Computed values

| formula | space group | system | theory | result |
|---|---|---|---|---|
| SnPbO3 | Amm2 | -2.4% (001) biaxial strain | CHGNet 0.3.0 (machine-learned potential) | strain-induced change in total energy 10.23 meV atom⁻¹; average in-plane stress (σxx + σyy)/2 (tensile > 0) -5.065 GPa |
| ordered Na0.5Li0.5S | P63/mmc | +3% (0001) biaxial strain, out-of-plane dimension fixed | RPBE | strain-induced change in total energy 7.269 meV atom⁻¹; average in-plane stress (σxx + σyy)/2 (tensile > 0) 1.877 GPa |
| silica (SiO2) | Cc | -1.2% [010] uniaxial strain | PBEsol | strain-induced change in total energy 0.488 meV atom⁻¹; axial stress under uniaxial loading (tensile positive) -0.532 GPa |
| CdGeN2 | P3m1 | +3% biaxial strain in the (0001) plane, other dimensions held | PET-OMat-S (machine-learned potential) | strain-induced change in total energy 17.20 meV atom⁻¹; average in-plane stress (σxx + σyy)/2 (tensile > 0) 6.191 GPa |
| ordered Si0.5Ge0.5 | Cm | [001]–[010] shear strain: +1.5% | GFN1-xTB (tight binding) | strain-induced change in total energy 0.473 meV atom⁻¹; shear stress τ 0.437 GPa |
| boron arsenide (BAs) | P63/mmc | +1.5% [11-20] uniaxial strain | GFN1-xTB (tight binding) | strain-induced change in total energy 3.939 meV atom⁻¹; axial stress under uniaxial loading (tensile positive) 4.851 GPa |
| Cs2O6IBr | Cm | -3% (001) biaxial strain, out-of-plane dimension fixed | PBEsol | strain-induced change in total energy 7.133 meV atom⁻¹; average in-plane stress (σxx + σyy)/2 (tensile > 0) -1.826 GPa |
| ordered Ta0.5Nb0.5C | P-6 | -2% (10-10) biaxial strain | PET-OMAD-S (machine-learned potential) | strain-induced change in total energy 14.59 meV atom⁻¹; average in-plane stress (σxx + σyy)/2 (tensile > 0) -10.06 GPa |